Calculated properties

Crystal; Space group; Case; Theory; Remark; Result
atomic H adsorbed on Al/Ni-terminated NiAl(110) precovered with 3.0 Me-amd per nm²; -; 1.64 nm² cell, Me-amd: N,N'-dimethylacetamidinate; optB88-vdW//rev-vdW-DF2; "the same calculation in rev-vdW-DF2 missed its lab check on clean surfaces; the clean surface's cell may differ in width"; coverage-induced change in adsorption energy from the clean surface (positive if weaker) -0.12 eV
a free-standing (100) film of 8 cation layers cut from rock salt (Fm-3m) MgO; -; 2×2 cell, with 4 HF taken up on each face per 35 Å² cell; r2SCAN+rVV10; not checked against measurements; "effective coordination number (ECN) in cation layer 1 from the surface, top and bottom averaged 5.4; effective coordination number (ECN) in cation layer 2 from the surface, top and bottom averaged 5.8; effective coordination number (ECN) in cation layer 3 from the surface, top and bottom averaged 6.0; effective coordination number (ECN) in cation layer 4 from the surface, top and bottom averaged 6.0"
fluorinated monoclinic HfO2(-111), with 18.3 F per nm²; -; one impact of a neutral 25 eV Ar atom, incident at 30° from the normal, on a line that passes 1.02 Å from F 1.2 Å above the top and 1.97 Å from F 1.0 Å above the top, slab at 0 K, depths below the host's highest atom, negative above it; r2SCAN molecular dynamics; "the total energy wasn't well conserved; one trajectory, not a mean"; "change in potential energy ΔU at t = 186.3 fs 9.86 eV; change in potential energy ΔU at t = 437.8 fs 6.84 eV"
gas-phase reaction Sc(SiH3)3 → Sc(SiH3)2 + SiH3; -; -; a collision-limit estimate on ωB97M(2)//PBE0-D3(BJ); not checked against measurements; "log10 of the upper-bound first-order rate constant (s⁻¹) in the high-pressure limit at 200 °C -5.3; log10 of the upper-bound first-order rate constant (s⁻¹) in the high-pressure limit at 300 °C -1.2; log10 of the upper-bound first-order rate constant (s⁻¹) in the high-pressure limit at 400 °C 1.6"
the aqueous cleavage of the Ge-Ge bond of Ge(OGeH3)(GeH3)2-GeH3 (a cluster model of germanium under its native oxide) by OH⁻; -; 3 further explicit waters, etchant at 1 mol/L, direct path with no adduct; LC-ωPBE-D3(BJ)/SMD//B3LYP-D4; "this method missed its lab check; ωB97M-V's barriers for Ge and SiGe are far above those from measured etch rates"; "ΔG‡ at 25 °C (maximum rise in G from the reactants or any prior minimum) 94.5 kJ mol⁻¹; log10(k_Eyring/s⁻¹) per bond at 25 °C with 1 mol/L etchant -3.8"
rhombohedral TiBaO3; -; gadolinium on the barium site, atoms exchanged with reservoirs of the pure elements; r2SCAN with HSE06 band edges; "the guest's 4f shell is frozen; not checked against measurements"; "defect formation energy E^f for a mid-gap Fermi level -1.67 eV; thermodynamically stable charge state at E_F = E_VBM + E_g/2 1 e"
amorphous multicomponent oxide with In, Ga and Zn cations in a mole ratio of 1:1:4; -; "O atom (bonded to 1 Ga and 3 Zn; 2.41 Å from the defect) at an O vacancy (charge 0; the missing O was bonded to 2 In and 2 Zn; nearest metals In at 1.5 Å, Zn at 1.8 Å, Zn at 2.2 Å, Ga at 3.0 Å and In at 3.1 Å)"; r²SCAN; "not checked against measurements; a learned potential made the glass; with the core hole its sign may differ"; "initial-state O 1s binding energy relative to the average for oxygen in the defect-free film 0.65 eV; O 1s binding energy shift without final-state effects, relative to the same atom in the absence of the defect 0.72 eV"
otherwise clean Si0.5Ge0.5(001)-(2×1) coherently strained to Si (−2.0% strain); -; "reaction SiH2Cl* → SiH2* + Cl* (decomposition of an adsorbed fragment; the group's Cl moves to a surface Si atom that is three or more bonds from its site, and its Si atom bonds to a surface Si atom that is two bonds from its site) at the two atoms of one dimer (Si-SiH2Cl and Si-Cl), surface cell area 2.36 nm²"; HSE06-D3(BJ)//r2SCAN+rVV10; "not checked against measurements; a state with two lone dangling bonds may have a lower, spin-polarized form; one random arrangement of the alloy; the reference surface relaxed to a lower form"; ΔE_rxn -0.45 eV
polar Pca2₁ HfO2 with cation-site fractions of 3.12% Ba and 3.12% Mo; -; no applied stress, Hf30BaMoO64 quasirandom supercell (one configuration), homogeneous reversal via polar-spacer layer interchange; r²SCAN; "the same calculation in r2SCAN+rVV10 missed its lab check; real films switch at far lower fields"; "forward-switching intrinsic E_c, from the steepest gradient of the energy–polarization path 22.9 MV/cm; intrinsic switching field from the maximum slope of the energy path, backward 8.7 MV/cm"
β-Si3N4(0001) with 6.0 NH2 and 6.0 NH per nm²; -; "band of the rock of NH2 bonded to Si (the higher in wavenumber of 2 such; one mode per cell) at the reacting site after the step N-H* + HfCp(NMe2)3 → N-Hf(C5H5)(NMe2)2* + HNMe2, 1.5 nm² cell"; PBEsol; "not checked against measurements; the product may have lower forms"; absolute IR intensity A per cell (E-field perpendicular to the surface) 1.9 km/mol
O_i in a-InGaZnO4 (quench rate 270 K/ps); -; where, in charge state 0, a peroxide bond joins an O lying 1.94 and 1.98 Å from two Zn atoms to an O lying 1.93 Å from Zn and 2.15 Å from In; r²SCAN; "a learned potential made the glass; not checked against measurements, and a related check on crystals missed; one site in one model; includes a lasting rearrangement of the glass"; transition level ε(0/2-) measured from the VBM 0.49 eV
amorphous HfO2 on single-layer WSe2; -; "O atom (bonded to 2 Hf at 1.94 to 1.97 Å with an angle of 110°; 3.3 Å from the defect's centre; 1.3 Å into the amorphous HfO2 from the interface) at an O vacancy (charge 0; 4.2 Å into the amorphous HfO2 from the interface) in a stack"; r2SCAN ΔSCF on HSE06+D3(BJ) geometries; "atoms' shifts narrowly missed their lab check; one small model of the interface"; O 1s core-level shift with respect to the mean binding energy in the interior of a-HfO2 without the defect -1.34 eV
reaction HCOOH* → HCO* + OH* on Ru(0001) precovered with 1.3 dmbd per nm²; -; 1.59 nm² cell, dmbd: 2,3-dimethylbutadiene; r2SCAN+rVV10//rev-vdW-DF2; "the same calculation in rev-vdW-DF2 missed its lab check on clean surfaces' barriers; any barrier to entering the layer is left out"; transition-state energy referenced to the vapor-phase reactant -0.85 eV
zinc-blende GaP; -; fluorine on the phosphorus site; DD-RSH-CAM; a charge may not be stable; "transition level ε(0/2-) measured from the VBM 2.03 eV; transition level ε(0/2-) measured down from the CBM 0.29 eV"
amorphous In-Ga-O with In:Ga = 1:2; -; "In atom (bonded to 5 O; 2.94 Å from the defect) at an O vacancy (charge +2; the missing O was bonded to 2 In and 1 Ga; nearest metals In at 2.1 Å, Ga at 2.2 Å, In at 2.5 Å, In at 2.9 Å and In at 3.1 Å)"; r²SCAN; "such values missed their lab check, which had only other elements; a learned potential made the glass; includes a lasting rearrangement of the glass"; "QCC C_Q for In-115 141 MHz; asymmetry parameter η of the electric field gradient tensor 0.62"
amorphous multicomponent oxide with In, Ga and Zn cations in a mole ratio of 1:3:2; -; "O atom (bonded to 1 In and 2 Ga; 3.20 Å from the defect) at an O vacancy (charge 0; the missing O was bonded to 2 In and 2 Zn; nearest metals Zn at 1.4 Å, In at 1.8 Å, Zn at 2.3 Å, In at 3.1 Å and Zn at 3.2 Å)"; HSE06 on r2SCAN geometries; "such values missed their lab check; a learned potential made the glass"; C_Q(¹⁷O) 4.75 MHz
A-La2O3; -; silicon–vacancy complex (Si_La–V_O), charge 0, spin 1/2, on the O site with 4 La at a mean 2.39 Å, about Cs symmetry, nucleus: O with 4 La at 2.33 to 2.43 Å, 2.43 Å from the atom with the most spin, mean of 2 alike; r2SCAN on HSE06 geometries; this charge is never the stable one; "¹⁷O C_Q 0.90 MHz; Voronoi atomic spin population ρ 0.073 electrons"
cubic rocksalt (B1) Al0.67Sc0.33N with zinc and silicon substituting 2.08% and 2.08% of the cations, respectively; -; zero external stress, random alloy modelled by one Al30Sc16SiZnN48 SQS; r²SCAN; not checked against measurements; a 4.221 Å
MgZnO2 (Pmc21) with Sn on 6.25% of the Mg sites (1.3×10²¹ cm⁻³); -; ordered alloy, periodic array of neutral dopants, at the undoped r2SCAN lattice, no spin-orbit coupling; TASK on r2SCAN geometries; not checked against measurements; "calculated first moment of the Sn s gap-state energy referenced to the VBM 1.62 eV; calculated bottom of the Sn s level in the gap, above the valence band edge 1.50 eV; calculated E_top − E_VBM of the Sn s in-gap band 1.65 eV; occupation of the in-gap Sn s state 100 %; Sn site projection of the Sn s impurity level in the gap 29 %"
α-cristobalite SiO2(101) surface with a coverage of 4.9 Cl/nm²; -; etch step (*O)3SiCl + HCl(g) + H2O(g) → (*O)2SiCl2 + *OH + H2O(g) (HCl breaking the Si-O back bond, with H2O as the proton's relay), 1.63 nm² supercell; transition-state theory on HSE06-D3(BJ)//r2SCAN+rVV10 with a CCSD(T) cluster correction; "r2SCAN+rVV10 missed its lab check on barriers; the products lie above the transition state"; "log10 of the forward rate constant (s⁻¹) at 25 °C, starting from the adsorbed reactant -19.1; log10 of the forward rate constant (s⁻¹) at 250 °C, starting from the adsorbed reactant -6.4; log10 of the forward rate constant (s⁻¹) at 600 °C, starting from the adsorbed reactant 0.4"
cubic Y2O3; Ia-3; Co on Y's site, on the Y site with 6 O neighbours at a mean 2.28 Å, net spin 4 μB at charge 0 and 3 μB at charge -1; HSE06; "the host also self-traps holes; such energies were too low in their lab check"; "vertical emission energy for radiative hole capture at charge state -1 0.94 eV; vertical photoionisation energy for hole release from charge state 0 3.28 eV"
wurtzite BeO; P63mc; vacancy of Be next to interstitial H, charge -1, Cs symmetry, local vibrational mode: the 3rd highest of 3, a bend or wag of H across its bond to O; r²SCAN; may lie within the host's longitudinal optical band; "proportion of the vibrational mode's kinetic energy localised on the hydrogen of the defect 0.48; fractional contribution to the kinetic energy of the mode from one oxygen atom located 1.00 Å from the defect hydrogen 0.05; angle of the mode eigenvector to the crystallographic c axis at the defect's hydrogen atom 89 °"
Si2H6 adsorbed on bare Pd(111); -; coverage 0.95 per nm², reacted: split into 2 × SiH (on Pd) and 4 × H (on Pd), 4 Si-H and 1 Si-Si bonds opened; RPBE; the same calculation in r2SCAN+rVV10 missed its lab check; energy change on reactive adsorption of the gas-phase molecule (negative if exothermic) -3.97 eV
the reaction WO2Cl2* → WO2Cl* + Cl* on Si-terminated tetragonal WSi2(112) precovered with 18.5 W per nm²; -; 1.24 nm² cell; RPBE//rev-vdW-DF2; "the surface itself rearranges; the layer is metastable"; transition-state energy referenced to the vapor-phase reactant -6.06 eV
CH3NC(CH3)NC* + O* → CH2NC(CH3)NC* + OH* step on the (0001) surface of Co; -; -; harmonic transition-state theory on rev-vdW-DF2; this method missed its lab check on barriers; "log10(k_f/s⁻¹) at 200 °C, per site at unit coverages -0.4; log10(k_f/s⁻¹) at 300 °C, per site at unit coverages 1.7; log10(k_f/s⁻¹) at 400 °C, per site at unit coverages 3.3; log₁₀(k_−1/s⁻¹), reverse step, per site with θ = 1 for each reacting adsorbate, T = 300 °C 4.7"
the gas-phase dissociative ionization e⁻ + SnMe(NMe2)3 → SnMe(NMe2)2 + NMe2⁺ (rearranged) + 2 e⁻; -; -; ωB97M-V//ωB97X-D3(BJ); not checked against measurements; thermodynamic energy threshold E_thr at 0 K 8.31 eV
hydroxylated α-Al2O3(0001) slab bearing 15.3 bridging OH per square nanometer of surface; -; "band of the bend of OH bonded to two Al (the lower in wavenumber of 2 such; 2 modes per cell) at the reacting site before the step O-H* + RuCp2 → O-Ru(C5H5)* + CpH, 1.4 nm² supercell"; PBEsol; "not checked against measurements; less sure, as it couples to atoms that were held"; absolute IR intensity A per cell (E-field perpendicular to the surface) 4.8 km/mol
Al3Ti; I4/mmm; migration of the iodine interstitial, stable site: I in place of Al, Al pushed out, slowest path, close to isotropic; r2SCAN + harmonic transition-state theory; "not checked against measurements; the lowest interstitial has a host atom off its site, which may take a high barrier to reach; a lower, broken-up form of the interstitial isn't counted; the small cell strains the saddle, raising its energy; one saddle of the network is mostly a move of host atoms, with an assumed prefactor; a lower path may have been missed; most of the impurity would be trapped at vacancies, so a measured diffusivity would be lower; reaching this path from the most stable site may cost more"; "base-10 logarithm of the diffusivity D (m²/s) at 100 °C -38.8; base-10 logarithm of the diffusivity D (m²/s) at 400 °C -24.5; base-10 logarithm of the diffusivity D (m²/s) at 800 °C -17.9; apparent activation energy of the diffusion coefficient at 400 °C 2.37 eV; log₁₀ of the diffusivity prefactor in m²/s at 400 °C -6.7"
Ni; Fm-3m; Br migration by the interstitial mechanism, ferromagnetic; r2SCAN on rescaled RPBE geometries; "not checked against measurements; the small cell strains the interstitial, raising its energy; the small cell strains the saddle, raising its energy; this functional tends to overestimate metals' moments"; "activation barrier for 3D migration neglecting zero-point vibrational energy 0.45 eV; activation energy for three-dimensional migration including RPBE zero-point energy 0.45 eV"
monoclinic ZrO2; P21/c; Ta on Zr's site next to interstitial H, charge -1, spin 1/2, about C1 symmetry; DD-PBE0 on HSE06 geometries; -; "spin population summed over all H atoms 0.01 electrons; spin population summed over all O atoms 0.23 electrons; spin population summed over all Ta atoms 0.66 electrons; spin population summed over all Zr atoms 0.11 electrons"
dimer-reconstructed Ge(100)-(2×1) surface with each dimer atom capped by one Br; -; "etch step (*Ge)GeBr3 + F(g) → *Ge• + GeBr3F(g) (F• breaking the last Ge-Ge back bond; once the site has reacted with 2 Br2), surface unit cell of 1.28 nm²"; RPBE//r2SCAN+rVV10; "not checked against measurements; includes the strain of a crowded layer"; reactant adsorption energy before reaction (negative means binding) -0.94 eV
CH3 adsorbed on the Co/Si-terminated (100) surface of CoSi precovered with 0.6 iPr-dad per nm²; -; 1.56 nm² cell, iPr-dad: 1,4-diisopropyl-1,4-diazabutadiene; optB88-vdW//rev-vdW-DF2; "the same calculation in rev-vdW-DF2 missed its lab check on clean surfaces; the clean surface's cell may differ in width"; coverage-induced change in adsorption energy from the clean surface (positive if weaker) -0.03 eV